Calculated properties

When Os (0001) bonded to N-terminated ε-TaN-structured TaN (11−21) is calculated with r2SCAN+rVV10, the interface separation energy is 3.12 J/m^2, the adhesion work (no more than twice the surface energy of the metal) is 3.12 J/m^2, the Young's contact angle is 98 deg and the vertical distance across the interface is 1.36 Å. We ran r2SCAN+rVV10 on TiSb2 (110) on top of FeAl3Si2 (100) and found that its work of separation per unit area is 2.35 J/m^2, its shortest interatomic distance across the interface is 2.66 Å and its contact potential difference Φ(TiSb2) − Φ(FeAl3Si2) is 0.17 eV. We ran r2SCAN+rVV10 on Co(0001) on BaSO4(100) (baryte structure) (remark: this method failed a lab check: a work of adhesion's change between two substrates) and found that its interface separation energy is 0.56 J/m^2, its adhesion work (no more than twice the surface energy of the metal) is 0.56 J/m^2 and its Young's contact angle is 141 deg. When PrMg (110) on top of SrAl4O7 (110) is calculated with r2SCAN+rVV10 (remark: this method failed a lab check: work of separation), the work of separation per unit area is 1.85 J/m^2. When NiAl (110) bonded to WB (112) is calculated with r2SCAN+rVV10, the interface separation energy is 3.38 J/m^2, the adhesion work (no more than twice the surface energy of the metal) is 3.38 J/m^2, the Young's contact angle is 46 deg and the vertical distance across the interface is 1.68 Å. When SrCl2 (110) on top of SrN6 (011) is calculated with r2SCAN+rVV10, the work of separation per unit area is 0.37 J/m^2, the shortest interatomic distance across the interface is 2.59 Å and the interface dipole Δ is -0.82 eV. When InAs (110) on top of Zn2SnO4 (010) [spinel (110)] is calculated with r2SCAN+rVV10, the work of separation per unit area is 1.58 J/m^2, the shortest interatomic distance across the interface is 2.11 Å and the interface dipole Δ is 0.05 eV. We ran r2SCAN+rVV10 on TiPtGe (110) on top of La2O2Te (103) and found that its work of separation per unit area is 1.47 J/m^2, its shortest interatomic distance across the interface is 1.93 Å and its interface dipole Δ is 1.68 eV. When Sb2S3 (100) on top of cubic ZnS (110) is calculated with r2SCAN+rVV10, the work of separation per unit area is 0.30 J/m^2, the shortest interatomic distance across the interface is 2.52 Å and the interface dipole Δ is -0.77 eV. When hexagonal C (0001) on top of SrGeTeO6 (11-22) is calculated with r2SCAN+rVV10 (remark: this method failed a lab check: work of separation), the work of separation per unit area is 0.24 J/m^2. We ran r2SCAN+rVV10 on Sb (0001) bonded to TiO2-terminated BaTiO3 (001) (remark: this method failed a lab check: a work of adhesion's change between two substrates) and found that its interface separation energy is 0.53 J/m^2 and its adhesion work (no more than twice the surface energy of the metal) is 0.53 J/m^2. When P63mc ZnS(0001)A [4H polytype] on R-3m TlErS2(0001) is calculated with r2SCAN+rVV10, the work of separation per unit area is 0.39 J/m^2, the shortest interatomic distance across the interface is 2.77 Å and the interface dipole Δ is 1.69 eV. When TaSi2 (0001) on top of Ge2As2Te5 (0001) is calculated with r2SCAN+rVV10 (remark: this method failed a lab check: work of separation), the work of separation per unit area is 1.13 J/m^2. When Ag (001) bonded to HfSi (111) is calculated with r2SCAN+rVV10, the interface separation energy is 2.21 J/m^2, the adhesion work (no more than twice the surface energy of the metal) is 2.21 J/m^2, the Young's contact angle is 45 deg and the vertical distance across the interface is 1.50 Å. We ran r2SCAN+rVV10 on Fe (110) bonded to YVO4 (100) (remark: this method failed a lab check: a work of adhesion's change between two substrates) and found that its interface separation energy is 1.35 J/m^2, its adhesion work (no more than twice the surface energy of the metal) is 1.35 J/m^2 and its Young's contact angle is 122 deg. We ran r2SCAN+rVV10 on Nb (110) bonded to C54-structured TiSi2 (111) (remark: this method failed its lab check) and found that its interface separation energy is 3.76 J/m^2, its adhesion work (no more than twice the surface energy of the metal) is 3.76 J/m^2 and its Young's contact angle is 59 deg.